DFT results

amorphous Al₂O₃ bearing 7.2 OH groups per square nanometer, C atom (bonded to O and 3 C) of intact adsorbed tBuOH, areal coverage of 0.90 per square nanometer by r2SCAN+rVV10 (remark: one small patch, and a learned potential made the glass; the surface is metastable, as it has a lower form) => carbon–oxygen bond length 1.47 Å, minimum bond distance r_min(C–C) 1.51 Å, max. C-C bond distance 1.52 Å, vertical position with respect to the top non-H surface atom prior to adsorption 1.0 Å
silicon adatom on oxygen-precovered ruthenium (0001) (11.8 × 10¹⁴ O atoms/cm²), lateral cell area: 1.02 nm² by r2SCAN+rVV10//rev-vdW-DF2 (remark: the same calculation in rev-vdW-DF2 missed its lab check on clean surfaces) => formation energy ΔEf with respect to gaseous SiH₄ and H₂ -0.01 eV, adsorption energy penalty vs. the clean surface (positive = weaker binding) 1.29 eV
Si(111):F (1 F per top Si), etch step (*Si)3SiF + HCl(g) → (*Si)2SiClF + *SiH (HCl breaking the Si-Si back bond), 1.15 nm² slab model by HSE06-D3(BJ)//r2SCAN+rVV10 (remark: its k-points omit Γ, so the gap may be too wide) => calculated energy gap Eg of the thin slab with its surface states prior to the reaction 1.74 eV, slab HOMO energy vs. vacuum before the reaction step -7.18 eV, LUMO level of the slab before the etch step (E_vac = 0) -5.45 eV, calculated gap between the highest occupied and lowest unoccupied levels of the thin slab at the TS, including surface states 1.62 eV, calculated band gap of the thin slab with adsorbed products, including surface states 1.82 eV
cyclo[CH2CH2CHCHCH] adsorbed on Cu(111) by RPBE//rev-vdW-DF2 (remark: the same calculation in rev-vdW-DF2 missed its lab check) => formation energy ΔEf with respect to gaseous CH₄ and H₂ 6.83 eV
β-Si₃N₄(10-10) with a mixed termination of 4.5 NH₂ nm⁻² and 4.5 NH nm⁻², etch step (*N)3Si(NH2) + HF(g) → (*N)2SiF(NH2) + *NH (HF breaking the Si-N back bond, with a neighbouring group of the surface as the proton's relay), 1.32 nm² slab model by r2SCAN+rVV10 => zero-point energy correction to the barrier relative to the adsorbed reactant -0.04 eV, transition-state ZPVE relative to that of the separated reactants -0.01 eV, ZPE correction to E_ads (before reaction) 0.03 eV, ΔZPE of reaction, from isolated reactants to product 0.11 eV
alpha-quartz silica, complex of aluminum incorporated on the silicon sublattice and hydrogen at an interstitial site, charge -1, spin 1/2, about C1 symmetry, nucleus: H with 6 O at 2.24 to 2.48 Å, 1 Al at 2.44 Å and 1 Si at 2.53 Å, part of the defect and with the most spin by DFT-HSE06 (remark: this charge is never the stable one) => eigenvalue of A(¹H) closest to zero 1429 MHz, median-magnitude eigenvalue of A(¹H) 1431 MHz, ¹H principal hyperfine coupling constant (largest in magnitude) 1437 MHz
monoclinic hafnium oxide, complex of carbon incorporated on the oxygen sublattice and nitrogen incorporated on the oxygen sublattice, charge +2, spin 1/2, on the O site with 3 Hf at a mean 2.08 Å and the O site with 3 Hf at a mean 2.08 Å, about C1 symmetry, nucleus: Hf with 6 O at 2.03 to 2.21 Å and 1 N at 2.37 Å, 3.5 Å from the atom with the most spin by DFT-HSE06 => integrated spin magnetization in the atom's Voronoi volume 0.018 electrons, p-projected spin magnetization within the atom's PAW sphere 0.001 electrons, d-projected spin magnetization within the atom's PAW sphere 0.015 electrons
EtSH adsorbed on Mo(110), with half a layer of O in threefold hollows (2×1), undissociated, 0.89 molecules/nm² by rev-vdW-DF2 (remark: at best metastable, as a reacted form is lower in r2SCAN+rVV10) => shortest adsorbate–surface S–Mo distance 2.45 Å
Mo((CH3)3CN)2(N(CH3)2)N adsorbed on Mo/N-terminated β-Mo2N(001) by rev-vdW-DF2 (remark: the program warned about an electronic state) => Bader charge on the adsorbate (net) -1.73 e, work-function difference between the surface with and without the adsorbate, one adsorbate per 1.62 nm² -0.63 eV, maximum harmonic vibrational wavenumber of the adsorbate 3078 cm^-1
low-density a-InGaZnO₄ model with ρ = 5.24 g·cm⁻³, H atom (neighbours Ga at 1.65 Å (which has 4 O), In at 1.96 Å (5 O); nearest O at 2.48 and 2.50 Å) at interstitial H (charge -1; as H on metal; nearest metals Ga at 1.6 Å, In at 2.0 Å, Ga at 2.9 Å, Ga at 3.1 Å and Ga at 3.1 Å) by LAK on r2SCAN geometries (remark: such values missed their lab check, which had only other elements; a learned potential made the glass; usually not the lowest form at this charge) => ²H NMR quadrupolar coupling parameter C_Q 0.083 MHz, asymmetry parameter of the nuclear quadrupole interaction 0.10
monoclinic (P21/c) HfO2 with Gd on 6.25% of the cation sites and compensating vacancies on 1.56% of the O sites, clamped to the polar phase's (001) plane at +3% biaxial strain, in its own lowest orientation, one quasi-random Hf30Gd2O63 cell by r2SCAN+rVV10 => volumetric mass density 9.799 g/cm^3, effective IR-active phonon frequency 331 cm^-1
Si-terminated bare CoSi₂(111) surface (outermost trilayer Si-Co-Si), surface Co atom (bonded to H and 7 Si, and to Al of the adsorbate; 0.4 Å below the adsorbate-free surface's top heavy atom) beside reacted AlHMe2 (split into CH3Al (on Co and Si), H (on Co and Si) and CH3 (on Si)), areal coverage of 0.91 per square nanometer by PBEsol ΔSCF on r2SCAN+rVV10 geometries (remark: its lab check passed, but had no case like this; its calibration, in a metal, may not carry over; other products may be lower) => Fermi-referenced Co 2p3/2 XPS binding energy calibrated to a single measured peak 778.57 eV
polar o-phase (Pca21) ZrO₂ (110) film with 8 layers of metal ions and vacuum on both sides, polar axis ∥ c, uncapped, with in-plane lattice relaxation, areas quoted as cut by HSE06 on r2SCAN+rVV10 geometries (remark: this method missed its lab check; the k-mesh can miss a band edge) => ionisation potential from the bulk valence band maximum averaged over the two faces 6.85 eV
the W-terminated WC-type WC(0001) / fcc Ir(111) junction, listed from the bottom up, matched at 12:13 surface cells, strained by up to 1.5%, each crystal's close-packed rows turned from the last one's by 16° by DFT-r2SCAN (remark: this method missed its lab check; an idealized interface) => work of adhesion (W_adh) between the lower WC slab and the upper iridium slab 5.84 J/m²
yttrium-doped tetragonal HfO₂ (space group P42/nmc) with Y on 6.25% of its cation sites and compensating vacancies on 1.56% of its O sites, epitaxially strained to the (001) plane of the polar phase at -2% biaxial strain, in its own lowest-energy orientation, single Hf₃₀Y₂O₆₃ SQS by DFT-PBEsol (remark: not checked against measurements) => ⟨ε∞⟩ 5.14
regular As-As bond with added F near the interface of Al2O3 on As-terminated In0.5Ga0.5As(001), 1.2 Å deep in In₀.₅Ga₀.₅As, interface 1, top As-terminated In₀.₅Ga₀.₅As(001)/Al₂O₃ interface by DFT-HSE06 (remark: one site in one model; one charge is only metastable; the passivant doesn't stay bonded at the defect; includes a wider rearrangement of the stack; this method missed its lab check) => +1/0 trap level above the In₀.₅Ga₀.₅As valence band edge -0.59 eV, 0/-1 trap level above the In₀.₅Ga₀.₅As valence band edge -0.10 eV
gas-phase reaction GeBrI⁻ → GeI⁻ + Br by ωB97M-V//ωB97X-D3(BJ) (remark: not checked against measurements) => energy change on dissociation at 0 K 3.57 eV
bare TiN(100) against amorphous SiO₂ terminated by 4.1 OH per nm², initial uptake of bis(cyclopentadienyl)dihydridomolybdenum after the inhibitor aniline (100 Pa; a layer with a one-molecule gap in each cell wherever it stays), precursor partial pressure 10 Pa by transition-state theory on r2SCAN+rVV10 (no better than guessing on published processes) (remark: this method missed its lab check on sticking probabilities; first steps on ideal surfaces, not a film's selectivity; one patch of a glass that a learned potential made; the slab has a lower form; this approach missed its lab check on selectivity; uptake on SiO2 may be too high; uptake on TiN(100) is rough) => decades of uptake selectivity, TiN(100) over SiO₂, at 350 °C -24.1
gas-phase dissociative electron attachment e⁻ + GeH2(NMe2) → GeH(NMe2)⁻ + H by PBE0-D3(BJ)//ωB97X-D3(BJ) (remark: not checked against measurements) => minimum energy thermochemically required for the reaction at 0 K 1.38 eV
rutile-structured TiO₂ with Ti-site Zr substitution (1 in 8 f.u.), (101) epitaxy on SnO₂, misfit fully accommodated elastically, film symmetry P1 by r2SCAN+rVV10 (remark: not checked against measurements; for one orientation of the dopants) => effective number of nearest neighbors around Zr 6, maximum displacement d_max of Zr from its ideal site 0.04 Å, maximum displacement d_max of O from its ideal site 0.16 Å
first transition state in the aqueous cleavage of the Si-C bond of Si(OH)3-C(SiH3)3 (a cluster model of SiC or SiCO) by F⁻, 3 further explicit waters, etchant at 1 mol/L, associative path; at this point: Si-F forms by B3LYP-D4/C-PCM => r(Si–C_leaving) 1.907 Å, modulus of the imaginary frequency ωi 160 cm^-1, interatomic distance r(Si-F) for the developing bond 2.153 Å, angle between the forming bond and the leaving-group bond 180 deg
Si-terminated IrSi(011) slab (axes b < a < c) carrying adsorbed N(CH₃)₂ by optB88-vdW//rev-vdW-DF2 (remark: the same calculation in rev-vdW-DF2 missed its lab check) => energy of formation from CH₄(g), NH₃(g) and H₂(g) 0.68 eV
wurtzite AlN with Ca on 25% of the cation sites and Zr on 25% of the cation sites, stress-free, one quasi-random Al24Ca12Zr12N48 cell, single domain by DFT-PBEsol (remark: not checked against measurements) => piezoelectric stress coefficient e33 3.01 C m⁻², piezoelectric stress coefficient e31 -0.53 C m⁻², piezoelectric stress coefficient e15 -0.30 C m⁻², e31,f piezoelectric coefficient of a substrate-clamped film -3.00 C m⁻²
VOF⁺ + F + 2e⁻ channel in electron ionization of gaseous VOF₂ by ωB97M-V//ωB97X-D3(BJ) (remark: not checked against measurements) => minimum energy thermochemically required for the reaction at 0 K 14.33 eV
GeHBr⁺ + Br + 2e⁻ channel in electron ionization of gaseous GeHBr₂ by B2GP-PLYP-D3(BJ)//ωB97X-D3(BJ) (remark: not checked against measurements) => minimum energy thermochemically required for the reaction at 0 K 11.17 eV
H_i point defect near the interface of a-HfO₂ on a-InGa₃Zn₂O₈, 1.4 Å inside a-InGa₃Zn₂O₈ from interface 1, coordinated by 1 O (q = +1) or by 1 In and 1 Zn (q = -1), EF = EV of a-InGa₃Zn₂O₈, H₂ molecule reference by HISS (remark: one site in one model; not checked against measurements) => E_f (q = +1) -4.24 eV, E_f (q = 0) 2.29 eV
NiSi (Pnma), free-standing 0.67 nm thick (010) film, 4 atomic layers by PBEsol on rescaled r2SCAN geometries => DOS at EF 0.366 states/(eV atom)
neutral Cu atom interacting with a neutral Cd atom in vacuum, lowest electronic state obtained, classical binary collision, repulsive part of the potential only, energy in the centre-of-mass frame by scalar-relativistic r2SCAN (remark: not checked against measurements) => transport cross section at 100 eV 4.35 Å², transport cross section at 300 eV 2.74 Å², transport cross section at 1000 eV 1.48 Å², transport cross section at 3000 eV 0.796 Å²
ZrN (Fm-3m), F trapped at a vacancy of Zr by RPBE on rescaled r2SCAN geometries (remark: not checked against measurements) => log10 of the vacancy concentration per host atom required to trap 50% of the F at 100 °C -20.4, log10 of the vacancy concentration per host atom required to trap 50% of the F at 400 °C -11.8, log10 of the vacancy concentration per host atom required to trap 50% of the F at 800 °C -7.9
(Li, In) co-doped layered hexagonal ZnO with 4.17% Li and 4.17% In on the cation sites, layers held flat, fully relaxed, single Zn₄₄Li₂In₂O₄₈ SQS by HSE06 on r2SCAN+rVV10 geometries (remark: not checked against measurements) => energy difference from the wurtzite phase, E − E_wurtzite 110.3 meV per formula unit